Cd2MnS3 (space group P6_3mc), cell parameters taken from Cd2ZnS3 / HSE06 hybrid DFT (remark: without LO-TO splitting) / highest zone-center phonon: 341 cm-1
B2 RhAl, -1% (111) biaxial strain / DFT-LDA (remark: without LO-TO splitting) / highest zone-center phonon: 312 cm-1
SbGaF6 (space group R-3), cell parameters taken from SbAlF6 / PET-MAD-S 1.6+D3(BJ) (machine-learned potential) (remark: without LO-TO splitting) / highest zone-center phonon: 562 cm-1
Pd4S (space group P-42_1c) / r2SCAN meta-GGA (remark: without LO-TO splitting) / highest zone-center phonon: 313 cm-1
Mg2Pd2Al (space group Immm), under uniaxial strain of +1.5% in the [001] direction, other dimensions fixed / r2SCAN meta-GGA (remark: without LO-TO splitting) / highest zone-center phonon: 368 cm-1
ordered Mg0.5Zn0.5Te (space group Pmc2_1), -1.2% (100) biaxial strain / r2SCAN meta-GGA (remark: without LO-TO splitting) / highest zone-center phonon: 264 cm-1
Mo2W2Se7S (space group Cm) / r2SCAN+D3(BJ) (remark: without LO-TO splitting) / highest zone-center phonon: 413 cm-1
W3Te4 (space group P6_3/m) / HSE06 hybrid DFT (remark: without LO-TO splitting) / highest zone-center phonon: 211 cm-1
Sc3HfZr2Ni6 (space group C2/m), +2% (001) biaxial strain / PET-MAD-S 1.6 (machine-learned potential) (remark: without LO-TO splitting) / highest zone-center phonon: 228 cm-1
ZrNi5 (space group Cmmm), -0.8% [010] uniaxial strain / r2SCAN meta-GGA (remark: without LO-TO splitting) / highest zone-center phonon: 264 cm-1
Al2SeS (space group Cm) / PET-OMat-S+D3(BJ) (machine-learned potential) (remark: without LO-TO splitting) / highest zone-center phonon: 473 cm-1
Hf2ZrGa3Al6 (space group Fmmm), external pressure of 6 GPa / r2SCAN meta-GGA (remark: without LO-TO splitting) / highest zone-center phonon: 368 cm-1
SnGeSi4 (space group P3m1), external pressure of 4 GPa / r2SCAN meta-GGA (remark: without LO-TO splitting) / highest zone-center phonon: 503 cm-1
Nb2V2GeSi (space group P4mm) / DFT (PBEsol) (remark: without LO-TO splitting) / highest zone-center phonon: 408 cm-1
ZrVSn (space group I4/mmm) / HSEsol+SOC (remark: without LO-TO splitting) / highest zone-center phonon: 289 cm-1
ordered GaAs0.8Sb0.2 (space group I-4m2) / GFN1-xTB (tight binding) (remark: without LO-TO splitting) / highest zone-center phonon: 240 cm-1